Relaxed structures from a DFT study of Pd at the Σ5 (310)[001] symmetric tilt grain boundary in bcc Mo

They can include metastable forms and reference structures, such as a clean host or a free molecule. Learned potentials proposed many of the starting structures, and made any amorphous part.

A slab (Mo129Pd), relaxed in r2SCAN with the first 15 atoms held:
130
Lattice="7.8769 4.9818 0 -7.8769 4.9818 0 0 0 37.72" pbc="T T F"
Mo -1.161 1.522 17.173
Mo 1.989 1.522 17.173
Mo -2.737 6.504 17.173
Mo 0.414 6.504 17.173
Mo 3.565 6.504 17.173
Mo -4.721 4.457 18.357
Mo -1.57 4.457 18.357
Mo 1.581 4.457 18.357
Mo 4.732 4.457 18.357
Mo 0.005 9.439 18.357
Mo -1.973 1.498 19.564
Mo 1.178 1.498 19.564
Mo -3.548 6.48 19.564
Mo -0.397 6.48 19.564
Mo 2.754 6.48 19.564
Mo -2.823 3.407 6.493
Mo 0.328 3.407 6.493
Mo 3.479 3.407 6.493
Mo -1.248 8.389 6.493
Mo 1.903 8.389 6.493
Mo -1.251 1.571 7.282
Mo 1.9 1.571 7.282
Mo -2.826 6.553 7.282
Mo 0.324 6.553 7.282
Mo 3.475 6.553 7.282
Mo -4.403 4.505 8.246
Mo -1.252 4.505 8.245
Mo 1.899 4.505 8.246
Mo 5.049 4.505 8.246
Mo 0.323 9.487 8.246
Mo -2.825 2.498 9.289
Mo 0.326 2.498 9.289
Mo 3.477 2.498 9.289
Mo -1.249 7.48 9.289
Mo 1.902 7.48 9.289
Mo -5.977 5.487 10.256
Mo -2.826 5.487 10.256
Mo 0.325 5.487 10.256
Mo 3.476 5.487 10.256
Mo 6.626 5.487 10.256
Mo -4.399 3.505 11.27
Mo -1.248 3.505 11.27
Mo 1.903 3.505 11.27
Mo 5.053 3.505 11.27
Mo 0.327 8.487 11.27
Mo 0.321 1.515 12.265
Mo -4.405 6.497 12.264
Mo -1.254 6.497 12.265
Mo 1.896 6.497 12.265
Mo 5.047 6.497 12.265
Mo -5.981 4.506 13.257
Mo -2.83 4.506 13.257
Mo 0.32 4.506 13.257
Mo 3.471 4.506 13.257
Mo 6.622 4.506 13.257
Mo -1.252 2.52 14.249
Mo 1.898 2.52 14.249
Mo -2.828 7.502 14.249
Mo 0.323 7.502 14.248
Mo 3.474 7.502 14.248
Mo 0.328 0.51 15.247
Mo -4.398 5.493 15.246
Mo -1.247 5.493 15.247
Mo 1.903 5.493 15.247
Mo 5.054 5.492 15.247
Mo -2.84 3.52 16.25
Mo 0.31 3.519 16.249
Mo 3.461 3.52 16.248
Mo -1.265 8.502 16.249
Mo 1.886 8.501 16.249
Mo -3.455 3.494 20.469
Mo -0.305 3.493 20.469
Mo 2.846 3.493 20.467
Mo -1.881 8.475 20.466
Mo 1.269 8.476 20.469
Mo -0.318 0.481 21.474
Mo -5.044 5.463 21.474
Mo -1.895 5.464 21.473
Mo 1.254 5.462 21.475
Mo 4.406 5.464 21.475
Mo -1.889 2.495 22.489
Mo 1.261 2.494 22.481
Mo -3.464 7.476 22.486
Mo -0.313 7.476 22.485
Mo 2.839 7.475 22.481
Mo -6.611 4.48 23.461
Mo -3.461 4.477 23.464
Mo -0.309 4.476 23.464
Mo 2.843 4.48 23.46
Mo 5.992 4.477 23.459
Mo -0.311 1.484 24.457
Mo -5.035 6.471 24.459
Mo -1.885 6.469 24.458
Mo 1.265 6.471 24.459
Mo 4.417 6.466 24.458
Mo -5.042 3.485 25.456
Mo -1.892 3.489 25.485
Mo 1.256 3.486 25.456
Mo 4.41 3.484 25.465
Mo -0.32 8.466 25.465
Mo -6.616 5.474 26.453
Mo -3.46 5.47 26.455
Mo -0.326 5.47 26.456
Mo 2.831 5.473 26.453
Mo 5.985 5.472 26.456
Mo -3.459 2.478 27.448
Mo -0.317 2.479 27.447
Mo 2.829 2.473 27.45
Mo 1.273 7.455 27.449
Mo -1.888 7.455 27.468
Mo -5.026 4.452 28.426
Mo 1.252 4.453 28.426
Mo 4.416 4.476 28.435
Mo -0.314 9.458 28.435
Mo -1.887 4.472 28.505
Mo -3.511 6.514 29.431
Mo -0.264 6.513 29.431
Mo -1.888 1.473 29.493
Mo 1.279 1.475 29.489
Mo 2.822 6.458 29.489
Mo -3.536 3.482 30.366
Mo -0.25 3.478 30.366
Mo 2.836 3.54 30.42
Mo 1.256 8.521 30.42
Mo -1.892 8.467 30.47
Mo -0.325 0.365 31.236
Mo 4.426 5.345 31.235
Mo -4.977 5.425 31.216
Mo 1.199 5.423 31.216
Pd -1.888 5.493 31.304

A slab (Mo130Pd), relaxed in r2SCAN with the first 15 atoms held:
131
Lattice="7.8769 4.9818 0 -7.8769 4.9818 0 0 0 37.72" pbc="T T F"
Mo -1.161 1.522 17.173
Mo 1.989 1.522 17.173
Mo -2.737 6.504 17.173
Mo 0.414 6.504 17.173
Mo 3.565 6.504 17.173
Mo -4.721 4.457 18.357
Mo -1.57 4.457 18.357
Mo 1.581 4.457 18.357
Mo 4.732 4.457 18.357
Mo 0.005 9.439 18.357
Mo -1.973 1.498 19.564
Mo 1.178 1.498 19.564
Mo -3.548 6.48 19.564
Mo -0.397 6.48 19.564
Mo 2.754 6.48 19.564
Pd 0.321 0.444 5.534
Mo -2.841 3.398 6.488
Mo 0.327 3.402 6.469
Mo 3.492 3.395 6.487
Mo -1.276 8.363 6.469
Mo 1.925 8.365 6.469
Mo -1.305 1.6 7.254
Mo 1.951 1.6 7.252
Mo -2.829 6.527 7.302
Mo 0.322 6.547 7.253
Mo 3.471 6.527 7.3
Mo -4.406 4.505 8.253
Mo -1.254 4.499 8.253
Mo 1.896 4.499 8.252
Mo 5.048 4.506 8.252
Mo 0.322 9.475 8.251
Mo -2.839 2.502 9.306
Mo 0.324 2.499 9.276
Mo 3.487 2.502 9.306
Mo -1.246 7.482 9.283
Mo 1.894 7.482 9.283
Mo -5.979 5.49 10.246
Mo 0.323 5.486 10.249
Mo 6.626 5.49 10.246
Mo -2.826 5.484 10.269
Mo 3.473 5.484 10.269
Mo -4.4 3.505 11.271
Mo -1.248 3.503 11.272
Mo 1.9 3.503 11.272
Mo 5.052 3.506 11.27
Mo 0.326 8.488 11.262
Mo 0.32 1.514 12.261
Mo -4.406 6.495 12.271
Mo -1.254 6.496 12.264
Mo 1.894 6.496 12.263
Mo 5.045 6.494 12.27
Mo -5.983 4.505 13.256
Mo -2.832 4.503 13.263
Mo 0.32 4.506 13.255
Mo 3.471 4.503 13.263
Mo 6.622 4.505 13.256
Mo -1.252 2.518 14.249
Mo 1.898 2.518 14.249
Mo -2.829 7.501 14.247
Mo 0.323 7.502 14.248
Mo 3.473 7.501 14.248
Mo 0.328 0.51 15.246
Mo -4.399 5.491 15.249
Mo -1.247 5.492 15.247
Mo 1.903 5.492 15.247
Mo 5.054 5.491 15.25
Mo 0.31 3.519 16.248
Mo -1.265 8.501 16.249
Mo 1.885 8.502 16.25
Mo -2.84 3.518 16.251
Mo 3.461 3.518 16.252
Mo -3.455 3.494 20.467
Mo -0.304 3.494 20.467
Mo 2.846 3.494 20.467
Mo -1.88 8.475 20.467
Mo 1.271 8.475 20.467
Mo -0.318 0.481 21.474
Mo -5.044 5.463 21.474
Mo -1.893 5.463 21.474
Mo 1.257 5.463 21.474
Mo 4.408 5.463 21.474
Mo -1.886 2.494 22.485
Mo 1.264 2.494 22.485
Mo -3.462 7.476 22.485
Mo -0.311 7.476 22.485
Mo 2.84 7.476 22.485
Mo -6.608 4.48 23.461
Mo -3.457 4.48 23.461
Mo -0.306 4.48 23.461
Mo 2.845 4.48 23.461
Mo 5.996 4.48 23.461
Mo -0.306 1.489 24.459
Mo -5.033 6.471 24.459
Mo -1.882 6.471 24.459
Mo 1.269 6.471 24.459
Mo 4.42 6.471 24.459
Mo -5.039 3.487 25.462
Mo -1.889 3.487 25.462
Mo 1.262 3.487 25.462
Mo 4.413 3.487 25.462
Mo -0.313 8.469 25.462
Mo -6.614 5.473 26.452
Mo -3.463 5.473 26.452
Mo -0.312 5.473 26.452
Mo 2.839 5.473 26.452
Mo 5.989 5.473 26.452
Mo -3.458 2.473 27.462
Mo -0.307 2.473 27.462
Mo 2.844 2.473 27.462
Mo -1.882 7.455 27.462
Mo 1.268 7.455 27.462
Mo -5.032 4.468 28.431
Mo -1.882 4.468 28.431
Mo 1.269 4.468 28.431
Mo 4.42 4.468 28.431
Mo -0.306 9.45 28.431
Mo -1.882 1.493 29.476
Mo 1.269 1.493 29.476
Mo -3.457 6.475 29.476
Mo -0.306 6.475 29.476
Mo 2.844 6.475 29.476
Mo -3.462 3.541 30.438
Mo -0.311 3.541 30.438
Mo 2.84 3.541 30.438
Mo -1.887 8.523 30.438
Mo 1.264 8.523 30.438
Mo -0.306 0.396 31.228
Mo -5.033 5.378 31.228
Mo -1.882 5.378 31.228
Mo 1.269 5.378 31.228
Mo 4.42 5.378 31.228

A slab (Mo129Pd), relaxed in r2SCAN with the first 15 atoms held:
130
Lattice="7.8769 4.9818 0 -7.8769 4.9818 0 0 0 37.72" pbc="T T F"
Mo -1.161 1.522 17.173
Mo 1.989 1.522 17.173
Mo -2.737 6.504 17.173
Mo 0.414 6.504 17.173
Mo 3.565 6.504 17.173
Mo -4.721 4.457 18.357
Mo -1.57 4.457 18.357
Mo 1.581 4.457 18.357
Mo 4.732 4.457 18.357
Mo 0.005 9.439 18.357
Mo -1.973 1.498 19.564
Mo 1.178 1.498 19.564
Mo -3.548 6.48 19.564
Mo -0.397 6.48 19.564
Mo 2.754 6.48 19.564
Pd -1.254 5.427 5.534
Mo -2.851 3.384 6.469
Mo 0.35 3.385 6.469
Mo 3.46 3.399 6.488
Mo -1.249 8.388 6.47
Mo 1.917 8.378 6.487
Mo 1.895 1.548 7.3
Mo -1.253 1.567 7.253
Mo 3.474 6.53 7.301
Mo -2.881 6.583 7.254
Mo 0.376 6.583 7.252
Mo -4.404 4.507 8.252
Mo -1.254 4.495 8.251
Mo 1.897 4.507 8.253
Mo 5.048 4.501 8.253
Mo 0.32 9.483 8.252
Mo -2.821 2.502 9.283
Mo 0.319 2.502 9.283
Mo 3.463 2.503 9.306
Mo -1.252 7.482 9.276
Mo 1.912 7.486 9.306
Mo -2.826 5.491 10.246
Mo 0.323 5.491 10.246
Mo 6.625 5.488 10.248
Mo -5.979 5.486 10.269
Mo 3.476 5.485 10.269
Mo -4.4 3.507 11.27
Mo -1.249 3.507 11.263
Mo 1.902 3.507 11.27
Mo 5.054 3.505 11.272
Mo 0.325 8.487 11.272
Mo 0.319 1.515 12.263
Mo -4.407 6.496 12.27
Mo -1.256 6.498 12.26
Mo 1.896 6.496 12.271
Mo 5.048 6.497 12.263
Mo -5.981 4.505 13.263
Mo -2.83 4.506 13.256
Mo 0.319 4.506 13.256
Mo 3.469 4.505 13.262
Mo 6.621 4.507 13.255
Mo -1.252 2.521 14.248
Mo 1.898 2.52 14.248
Mo -2.828 7.501 14.249
Mo 0.322 7.501 14.249
Mo 3.473 7.502 14.247
Mo 0.328 0.511 15.246
Mo -4.398 5.492 15.249
Mo -1.247 5.493 15.246
Mo 1.903 5.492 15.249
Mo 5.055 5.492 15.247
Mo 0.309 3.52 16.25
Mo 3.461 3.519 16.25
Mo -1.265 8.502 16.248
Mo -2.841 3.52 16.25
Mo 1.886 8.501 16.252
Mo -3.456 3.493 20.469
Mo -0.305 3.493 20.47
Mo 2.846 3.493 20.468
Mo -1.882 8.475 20.466
Mo 1.268 8.476 20.47
Mo -0.318 0.48 21.475
Mo -5.044 5.463 21.476
Mo -1.895 5.463 21.473
Mo 1.254 5.462 21.477
Mo 4.406 5.463 21.475
Mo -1.889 2.495 22.488
Mo 1.261 2.493 22.481
Mo -3.464 7.475 22.487
Mo -0.312 7.474 22.486
Mo 2.838 7.474 22.481
Mo -6.614 4.479 23.463
Mo -3.463 4.476 23.466
Mo -0.308 4.475 23.465
Mo 2.844 4.479 23.463
Mo 5.992 4.474 23.463
Mo -0.31 1.481 24.455
Mo -5.036 6.472 24.465
Mo -1.886 6.468 24.458
Mo 1.264 6.472 24.465
Mo 4.416 6.463 24.455
Mo -5.041 3.482 25.454
Mo -1.893 3.483 25.482
Mo 1.254 3.483 25.455
Mo 4.411 3.483 25.465
Mo -0.32 8.465 25.465
Mo -6.616 5.472 26.46
Mo -3.461 5.466 26.452
Mo -0.326 5.467 26.453
Mo 2.831 5.471 26.46
Mo 5.984 5.471 26.458
Mo -3.462 2.478 27.43
Mo -0.314 2.478 27.429
Mo 2.845 2.464 27.465
Mo -1.888 7.443 27.471
Mo 1.256 7.447 27.463
Mo -5.025 4.446 28.427
Mo 1.251 4.446 28.428
Mo 4.418 4.474 28.43
Mo -0.316 9.456 28.429
Mo -1.887 4.477 28.501
Mo -1.889 1.491 29.495
Mo 1.273 1.496 29.488
Mo -3.474 6.47 29.455
Mo -0.302 6.471 29.455
Mo 2.826 6.478 29.487
Mo -3.552 3.514 30.338
Mo -0.234 3.514 30.337
Mo 2.868 3.546 30.416
Mo -1.892 8.513 30.434
Mo 1.225 8.527 30.417
Mo -0.357 0.365 31.245
Mo 4.455 5.348 31.245
Mo -5.065 5.445 31.205
Mo 1.286 5.445 31.204
